Computed values

Within r2SCAN, MoWO6 in P4mm, #99 is found to have a volume of 14 Å³ per atom.
Within PBE, a (010)-oriented Te2As2S surface in C2/m, #12 (7.7 Å thick) is found to have a theoretical band gap of 0.8 eV.
Te substituting for Se (site 2 of 7) in TiPt3SSe7 in Pm (1 in 14) was studied in PBE, where its density of states within about 0.4 eV of the Fermi level equals 0.197 states/eV per atom.
sodium plumbite in P2_12_12_1, #19 was studied in r2SCAN (remark: doubtful: it includes the strain energy of another functional's geometry), where its energy of formation equals -1.4 eV per atom.
Within HSE06, a 2D sheet of CdMnCl4 in C2/m, #12 (2L) is found to have a net moment of 0.8 μB per atom.
Neutral Vac_O (next to 2 Zr) in hafnium zirconate in P-4m2, #115 (referenced to the elemental phases, 24 atoms per supercell, biaxial ε∥ = +2.4% in (001)) was studied in PBE, where its defect formation energy equals 5.9 eV.
Neutral Vac_As (next to 4 In) in InGaAs2 in R3m, #160 (32-atom supercell) was studied in PBE, where its mean outward shift of the defect site's first shell of neighbours equals -0.207 Å and its largest shift of a host atom equals 0.528 Å.
Within WC, Y2GeSiO7 in Cm (remark: doubtful: it includes the strain energy of another functional's geometry) is found to have an energy of formation of -3.0 eV per atom.
a (11-20)-oriented PtCuAl4 surface in R-3m, #166 (4.1 Å thick) was studied in PBE (remark: doubtful: it includes the strain energy of another functional's geometry), where its surface energy equals 1.4 J/m².
Within r2SCAN, a (100)-oriented YSc2InN4 surface in I-4m2, #119 (11.6 Å thick) is found to have an ionization potential of 3.8 eV.
GeSi2C2Sn in P3m1 was studied in PBE (remark: without LO-TO splitting), where its top optical phonon equals 756 cm⁻¹.
Within B3LYP, neutral Be_S (site 1 of 3) in CdBe4S3Se2 in R3m, #160 (40-atom supercell) (remark: doubtful) is found to have a net spin moment of the cell of 2 μB.
A neutral Fe vacancy (next to 8 Fe) in Fe5Co3 in Im-3m (32-atom cell, Co-rich) was studied in PBEsol, where its defect formation energy equals 1.8 eV.
a (100)-oriented GeSc2Te4 surface in I-4m2, #119 (5.9 Å thick) was studied in PBEsol, where its surface energy equals 0.3 J/m².
A 2D sheet of FeVS2Te2 in Cm, #8 (1L nanosheet) was studied in PBE+D3(BJ), where its cleavage energy equals 0.7 J/m².
W3GeSi5 in Fmm2, #42 was studied in PET-OMat-S (machine-learned potential), where its volume equals 14 Å³ per atom.
Within vdW-DF-cx, GaAlAs2 in P3m1, #156 is found to have a theoretical widest gap near the Fermi level of 0.911 eV and a theoretical gap between filled and empty levels of 0.911 eV.
A neutral Hf vacancy in HfZrCN in R3m (28-atom cell) was studied in r2SCAN, where its density of states within about 0.4 eV of the Fermi level equals 0.152 states/eV per atom.
W substituting for Mo in MoNbSe4 in P-6m2 (1 in 4) was studied in PBE+D3(BJ), where its lattice constant a equals 3.349 Å, its lattice constant c equals 12.61 Å, its mean distance from the doped site to its 6 nearest neighbours equals 2.543 Å and its change in volume per atom equals 0.134 %.
Within LDA, Sc_Hf (8-fold site) in Hf5GaSn3 in P6_3/mcm, #193 (1/20 substitution) (remark: doubtful: it includes the strain energy of another functional's geometry) is found to have a substitution energy of -0.2 eV.
Within PBEsol, a (11-20)-oriented NiFe surface in R-3m, #166 (4.9 Å thick) is found to have a surface energy of 2.6 J/m².
Within HSE06, brookite titanium(IV) oxide in Pbca, #61 is found to have a theoretical band gap of 3.8 eV. Experiment gives it a band gap of 3.2 eV (brookite).
Within RPBE, a (11-20)-oriented TiMoC surface in P3m1, #156 (4.5 Å thick) is found to have a density of states within about 0.2 eV of the Fermi level of 0.846 states/eV per atom.
Within MACE-MPA-0 (machine-learned potential), a (001)-oriented TiVSi4 surface in P2/c, #13 (8.7 Å thick) is found to have a surface energy of 2.0 J/m².
a (001)-oriented NiAl5 surface in P2/m, #10 (19.4 Å thick) was studied in PBEsol, where its theoretical band gap equals 0.0 eV.
Within LDA, a 2D sheet of Sn2SSe in Pmc2_1, #26 (4L) (remark: doubtful) is found to have an ionization potential of 4.7 eV.
Within LDA, a sheet of TiSnF8 in Cmmm (1 layer) is found to have a theoretical band gap of 3.9 eV.
a (100)-oriented IrCoSi2 surface in P2_1, #4 (9.1 Å thick) was studied in PBEsol, where its mean distance to the nearest neighbour equals 2.312 Å, its distance between the film's outermost nuclei equals 8.123 Å and its shortest distance between two atoms equals 2.264 Å.
Within r²SCAN+D3(BJ), Hf3S2Se2Te2 in C2/m, #12 is found to have a mean spacing of the layers of 6.454 Å.
WMoTe4 in Pm, #6 was studied in PBE+D3(BJ) (remark: doubtful: the k-mesh, or the interpolation on it, may be too coarse), where its density of states within about 0.4 eV of the Fermi level equals 0.335 states/eV per atom.
Within PBE+D3(BJ), As_S (next to 3 W) in WVS2Se2 in P3m1, #156 (25% As-doped) is found to have a density of states within about 0.4 eV of the Fermi level of 0.497 states/eV per atom, a spin polarisation near the Fermi level of -13.39 %, a net spin moment of the cell of 1.359 μB and a largest spin moment on one atom of 0.641 μB.
HfTiS4 in P2/m, #10 was studied in rev-vdW-DF2, where its volume equals 20 Å³ per atom.